BEEF-vdW predicts that O substituting for N (site 1 of 5) in Hf3TiN4 (C2/m) (1 in 24) has a density of states N(E) averaged over approximately EF ± 0.4 eV of 0.375 states/eV per atom.
optPBE-vdW predicts that the (101) facet of Sc5Si3 (scandium silicide) (I4/mcm) (film 11.9 angstroms in thickness) (remark: doubtful: it includes the strain energy of another functional's geometry) has an E_surf of 1.39 J/m^2.
HSE06 hybrid DFT gives a neutral vacant manganese site in YMn2Al2C (yttrium manganese aluminum carbide) (P4/mmm) (24-atom host supercell, chemical potentials taken from the elemental phases) (remark: doubtful: it includes the strain energy of another functional's geometry) a defect formation enthalpy ΔHf of -0.88 eV.
r2SCAN+rVV10 gives a bismuth atom occupying a niobium lattice site (site 1 of 2) in triclinic niobium trisulfide (1/8 substitution) a unit-cell parameter a of 5.032 angstrom, a unit-cell edge length b of 6.960 angstrom, a length of lattice vector c of 9.159 angstrom, an average nearest-neighbor distance at the 8-coordinate dopant site of 2.797 angstrom and a relative change in volume per atom of 3.490 %.
r2SCAN+rVV10 gives a (010)-oriented double perovskite Ca2NiWO6 surface (film 8.3 angstroms in thickness) an E_surf of 1.71 J/m^2.
r2SCAN meta-GGA predicts that the (11-20) surface of SrAuP (P63/mmc) (6.5 Å film) has a mean nearest-neighbor separation of 2.652 angstrom, a z_max − z_min of the slab's atomic positions of 4.584 angstrom and a shortest nearest-neighbor distance of 2.410 angstrom.
HSEsol gives the (110) surface of Rb4KI5 (I4/mmm) (14.5 Å film) (remark: doubtful: it includes the strain energy of another functional's geometry) an E_surf of 0.09 J/m^2.
MN15 predicts that Cu2ZnZrSe4 (I-42m) has an onset of the high-absorption region (α ≥ 10/μm) of 4.135 eV, a reflectivity at 589 nm of 21.75 %, an index of refraction n for 589 nm light of 2.748, an Im(ñ) at 589 nm of 0.000, an index of refraction n for 193 nm light of 2.069 and an Im(ñ) at 193 nm of 1.586.